{"compound": "AlGa2Zr", "space_group": "No. 123", "method": "r²SCAN", "R(450 nm) [%]": 56, "R(550 nm) [%]": 49, "R(633 nm) [%]": 56, "R(650 nm) [%]": 57}
{"compound": "Ni5GaP", "space_group": "P4/mmm", "method": "r²SCAN", "R(450 nm) [%]": 55, "R(550 nm) [%]": 61, "R(633 nm) [%]": 63, "R(650 nm) [%]": 64}
{"compound": "Bi2Pd3Sb", "space_group": "No. 63", "method": "r²SCAN", "R(450 nm) [%]": 59, "R(550 nm) [%]": 68, "R(633 nm) [%]": 76, "R(650 nm) [%]": 76}
{"compound": "FeZnSb2", "space_group": "P-3m1", "method": "r²SCAN", "R(450 nm) [%]": 57, "R(550 nm) [%]": 57, "R(633 nm) [%]": 59, "R(650 nm) [%]": 59}
{"compound": "In3TaTi4", "space_group": "No. 139", "method": "r²SCAN", "R(450 nm) [%]": 48, "R(550 nm) [%]": 57, "R(633 nm) [%]": 59, "R(650 nm) [%]": 59}
{"compound": "Al3RhSr2", "space_group": "No. 194", "method": "r²SCAN", "R(450 nm) [%]": 50, "R(550 nm) [%]": 52, "R(633 nm) [%]": 49, "R(650 nm) [%]": 50}
{"compound": "InRh3Zr2", "space_group": "No. 164", "method": "r²SCAN", "R(450 nm) [%]": 46, "R(550 nm) [%]": 42, "R(633 nm) [%]": 40, "R(650 nm) [%]": 40}
{"compound": "GaZnRh2", "space_group": "No. 123", "method": "r²SCAN", "R(450 nm) [%]": 50, "R(550 nm) [%]": 50, "R(633 nm) [%]": 48, "R(650 nm) [%]": 49}
{"compound": "Ir2RuCr", "space_group": "No. 123", "method": "r²SCAN", "R(450 nm) [%]": 68, "R(550 nm) [%]": 66, "R(633 nm) [%]": 63, "R(650 nm) [%]": 61}
{"compound": "La3Pd3Bi4", "space_group": "I-43d", "method": "r2SCAN+rVV10", "R(450 nm) [%]": 45, "R(550 nm) [%]": 44, "R(633 nm) [%]": 43, "R(650 nm) [%]": 43}
{"compound": "NbScH4", "space_group": "No. 123", "method": "r²SCAN", "R(450 nm) [%]": 44, "R(550 nm) [%]": 45, "R(633 nm) [%]": 45, "R(650 nm) [%]": 46}
{"compound": "Bi2NiMg4", "space_group": "No. 140", "method": "r²SCAN", "R(450 nm) [%]": 58, "R(550 nm) [%]": 62, "R(633 nm) [%]": 67, "R(650 nm) [%]": 67}
{"compound": "Mn2U2C3", "space_group": "No. 12", "method": "r²SCAN", "R(450 nm) [%]": 50, "R(550 nm) [%]": 55, "R(633 nm) [%]": 57, "R(650 nm) [%]": 57}
{"compound": "ZnAuAgTi", "space_group": "No. 216", "method": "r²SCAN", "R(450 nm) [%]": 47, "R(550 nm) [%]": 39, "R(633 nm) [%]": 43, "R(650 nm) [%]": 46}
{"compound": "Nb2TaTi", "space_group": "No. 123", "method": "r²SCAN", "R(450 nm) [%]": 49, "R(550 nm) [%]": 48, "R(633 nm) [%]": 54, "R(650 nm) [%]": 57}
{"compound": "Ag5Sb3", "space_group": "No. 65", "method": "r²SCAN", "R(450 nm) [%]": 60, "R(550 nm) [%]": 65, "R(633 nm) [%]": 68, "R(650 nm) [%]": 69}
{"compound": "CuAgS4", "space_group": "No. 13", "method": "r²SCAN", "R(450 nm) [%]": 21, "R(550 nm) [%]": 18, "R(633 nm) [%]": 36, "R(650 nm) [%]": 38}
{"compound": "In7Ir2Y", "space_group": "No. 139", "method": "r²SCAN", "R(450 nm) [%]": 46, "R(550 nm) [%]": 58, "R(633 nm) [%]": 55, "R(650 nm) [%]": 54}
{"compound": "Zr3PSe3", "space_group": "No. 11", "method": "r²SCAN", "R(450 nm) [%]": 36, "R(550 nm) [%]": 38, "R(633 nm) [%]": 41, "R(650 nm) [%]": 42}
{"compound": "Al2CuRh4Fe", "space_group": "No. 123", "method": "r²SCAN", "R(450 nm) [%]": 54, "R(550 nm) [%]": 56, "R(633 nm) [%]": 56, "R(650 nm) [%]": 56}
{"compound": "HfPtGa6", "space_group": "R-3m", "method": "r²SCAN", "R(450 nm) [%]": 62, "R(550 nm) [%]": 57, "R(633 nm) [%]": 56, "R(650 nm) [%]": 55}
{"compound": "Mg2MnNi3", "space_group": "P63/mmc", "method": "r²SCAN", "R(450 nm) [%]": 53, "R(550 nm) [%]": 57, "R(633 nm) [%]": 63, "R(650 nm) [%]": 63}
{"compound": "Al20Cr2Ce", "space_group": "No. 227", "method": "r²SCAN", "R(450 nm) [%]": 62, "R(550 nm) [%]": 68, "R(633 nm) [%]": 70, "R(650 nm) [%]": 70}
{"compound": "Sn2Ca", "space_group": "No. 65", "method": "r²SCAN", "R(450 nm) [%]": 70, "R(550 nm) [%]": 73, "R(633 nm) [%]": 75, "R(650 nm) [%]": 75}
{"compound": "CuPt2SrSi2", "space_group": "No. 164", "method": "r²SCAN", "R(450 nm) [%]": 40, "R(550 nm) [%]": 64, "R(633 nm) [%]": 65, "R(650 nm) [%]": 66}
{"compound": "TiLaAs", "space_group": "No. 129", "method": "r²SCAN", "R(450 nm) [%]": 34, "R(550 nm) [%]": 42, "R(633 nm) [%]": 45, "R(650 nm) [%]": 45}
{"compound": "Sn6Rh7Y4", "space_group": "No. 229", "method": "r²SCAN", "R(450 nm) [%]": 51, "R(550 nm) [%]": 50, "R(633 nm) [%]": 58, "R(650 nm) [%]": 58}
{"compound": "SrAg2Al10", "space_group": "Fmmm", "method": "r²SCAN", "R(450 nm) [%]": 78, "R(550 nm) [%]": 78, "R(633 nm) [%]": 78, "R(650 nm) [%]": 78}
{"compound": "Ga5CuMo2", "space_group": "No. 65", "method": "r²SCAN", "R(450 nm) [%]": 50, "R(550 nm) [%]": 51, "R(633 nm) [%]": 50, "R(650 nm) [%]": 49}
{"compound": "Ca4Sb3", "space_group": "I-43d", "method": "r2SCAN+rVV10", "R(450 nm) [%]": 40, "R(550 nm) [%]": 34, "R(633 nm) [%]": 25, "R(650 nm) [%]": 23}
{"compound": "Au7MgBa2", "space_group": "No. 115", "method": "r²SCAN", "R(450 nm) [%]": 40, "R(550 nm) [%]": 55, "R(633 nm) [%]": 58, "R(650 nm) [%]": 59}
{"compound": "In3NiY3Si2", "space_group": "No. 189", "method": "r²SCAN", "R(450 nm) [%]": 51, "R(550 nm) [%]": 50, "R(633 nm) [%]": 47, "R(650 nm) [%]": 47}